DFT-PBEsol run on LuRu (Pm3̄m, cubic) finished: bulk modulus K = 140 GPa
DFT-HSE06 run on Hf₄TaC₅ (I4/m, tetragonal) finished: calculated Eg = 0.00 eV
DFT-PBEsol run on Na2TcFCl5 (I4mm) finished: volume = 21.7 Å3/atom
DFT-PBEsol run on strontium boride (Pm3̄m, cubic), -2.25% axial strain along [110] at fixed cross-section finished: energy relative to the unstrained structure = 5.034 meV atom⁻¹, tension-positive uniaxial stress = -6.959 GPa
HSE06+D3(BJ) run on SnZrS2Se2 (C2/m) finished: calculated smallest valence-to-conduction band gap at the same k-point = 1.137 eV
DFT-PBEsol run on TiNiZn₅ (P4/mmm, tetragonal), (001) in-plane biaxial strain of +2.4% finished: density of states within about 0.2 eV of the Fermi energy = 0.396 states/eV per atom, average in-plane normal stress (+ tensile, − compressive) = 1.939 GPa
PET-OMat-S (machine-learned potential) run on PbZn₄Se₅ (I4̄m2, tetragonal) finished: lowest ω_opt(Γ) (< 0 if imaginary) = 12.26 cm⁻¹
r²SCAN+SOC run on ordered Si₀.₇₅Ge₀.₂₅C (P3m1, trigonal) (remark: doubtful: it includes the strain energy of another functional's geometry) finished: total energy with respect to the Cm configuration with 42% unlike-atom pairs = 4.688 meV atom⁻¹
PET-OMat-S (machine-learned potential) run on Mg₂VO₃ (P3̄m1, trigonal) (remark: doubtful: it relaxed to a cell whose proportions differ from the given one's by over 8%) finished: C44 = 101.1 GPa, Hill-averaged Poisson ratio = 0.225, polycrystalline longitudinal elastic wave velocity vl = 8.306 km/s, polycrystalline shear wave velocity = 4.945 km/s, Debye temperature (elastic) = 754.0 K
DFT-PBEsol run on GdH3 (P63/mmc) finished: density of states within about 0.2 eV of the Fermi energy = 0.039 states/eV per atom, near-EF spin polarization = 32.35 %, highest spin magnetic moment among all atomic sites = 6.799 Bohr magnetons
PBEsol+DMFT run on MnAu₆Ag₂ (C2/m, monoclinic), (100) in-plane biaxial strain of -2.4% finished: largest local d moment surviving at long times in the paramagnet = 3.915 Bohr magnetons, max. instantaneous d moment = 3.994 Bohr magnetons
PET-OMat-S (machine-learned potential) run on Cs2UBr6 (Fm-3m) finished: volume = 41.8 Å3/atom
PBEsol+DMFT run on MnCo₃Pd₂Ni₂ (P4̄m2, tetragonal) finished: largest local d moment surviving at long times in the paramagnet = 3.682 Bohr magnetons, max. instantaneous d moment = 3.817 Bohr magnetons
DFT-HSE06 run on Ag₅Ga₃ (C2/m, monoclinic) finished: calculated Eg = 0.00 eV
DFT-HSE06 run on Al₂NP (Pmn2₁, orthorhombic) finished: formation energy per atom = -0.85 eV per atom
TASK run on ScGe₂SbTe₅ (P3m1, trigonal), under 2 GPa (remark: doubtful: the gap is so narrow that the bands may be inverted) finished: hole eff. mass (directional harmonic avg.) = 0.039 m₀